Simulation summary

Formula; Case; Theory; Remark; Free energy of reaction (each gas at 1 bar, 25 °C) [eV]; Free energy of reaction (each gas at 1 bar, 400 °C) [eV]; Free energy of reaction (each gas at 1 bar, 900 °C) [eV]
non-crystalline La2Si2O7; reaction Si-O + HBr → Si-Br + H-O of one molecule with one Si-O bond, attack on Si bonded to 4 O, cleaving one typical 1.66 Å bond to O that bridges 2 Si at 118°; r2SCAN+rVV10; "this method missed its lab check on reaction energies; a learned potential made the glass; other bonds change too; the search is unsure in glasses with a metal"; 1.56; 2.17; 2.96
amorphous GeS2; reaction S-S + HCl → S-Cl + H-S of one molecule with one S-S bond, at one 2.06 Å bond picked for a low product, with the attacked S bonded to 1 S and 1 Ge, and the leaving S to 1 S and 1 Ge at an angle of 114° to the bond; r2SCAN+rVV10; "this method missed its lab check on reaction energies; a learned potential made the glass"; 0.18; 0.69; 1.33
amorphous ZnSnO3; reaction Zn-O + H2 → Zn-H + H-O of one molecule with one Zn-O bond, at one 2 Å bond picked for a low transition state, with the attacked Zn bonded to 4 O, and the leaving O to 1 Zn and 2 Sn at angles of 102° and 117° to the bond; r2SCAN+rVV10; "this method missed its lab check on reaction energies; a learned potential made the glass; other bonds change too; the search is unsure in glasses with a metal; reducing the cations instead may be far more favourable"; 1.06; 1.54; 2.19